DFT results

Within r2SCAN meta-GGA, Ga4ScY3O12 (#6) is found to have a harmonic average of the effective mass of holes over crystal directions of 1.266 m_e, a Voigt–Reuss–Hill shear modulus of 92.31 GPa, an E_VRH of 240.3 GPa, a ν_VRH of 0.302 and an isotropic aggregate VP of 7.333 km s⁻¹.